First-principles data

r2SCAN+U run on Fe2CrO5 in C2/c finished: ΔEf = -1.8 eV/atom
r²SCAN run on Sr3AgSi2 in Pnma finished: ΔEf = -0.4 eV/atom
r²SCAN run on intermetallic ScTiCu₄Al₂ in I4₁/amd, no. 141 finished: ΔEf = -0.4 eV/atom
r²SCAN run on ordered Ba₂.₅Ca₀.₅Ag₂ in C2/m, no. 12 finished: ΔEf = -0.2 eV/atom
r²SCAN run on Sc₂Ti₄Al₃C₃ (scandium titanium aluminum carbide) in C2/c, no. 15 finished: ΔEf = -0.8 eV/atom
r2SCAN+rVV10 run on ordered TaTe₀.₅S₁.₅ in Imm2, no. 44 finished: ΔEf = -1.0 eV/atom
r2SCAN+rVV10 run on Th4GeAsTe2 in P2/m finished: ΔEf = -1.3 eV/atom
r²SCAN run on intermetallic Nb₂VRh₅ in Pbam, no. 55 finished: ΔEf = -0.5 eV/atom
r2SCAN+U run on Na₅Np₃O₁₂ (sodium neptunium oxide) in P6̄2m, no. 189 finished: ΔEf = -2.6 eV/atom
r²SCAN run on Na₄ScNp₃S₈ (sodium scandium neptunium sulfide) in R3̄m, no. 166 finished: ΔEf = -1.9 eV/atom
r²SCAN run on Ti6ZnAs2 in P-62m finished: ΔEf = -0.7 eV/atom
r2SCAN+rVV10 run on C28H20Cl2F10P2Pt in P-1 finished: ΔEf = -0.4 eV/atom
r²SCAN run on ZrFeAs (zirconium iron arsenide) in I4/mmm, no. 139 finished: ΔEf = -0.8 eV/atom
r²SCAN run on intermetallic WNiIr₂ in I4/mmm, no. 139 finished: ΔEf = -0.2 eV/atom
r²SCAN run on intermetallic Ca₂Cu₂In in Cmmm, no. 65 finished: ΔEf = -0.3 eV/atom
r²SCAN run on intermetallic La₈RhPd₂ in C2/m, no. 12 finished: ΔEf = -0.5 eV/atom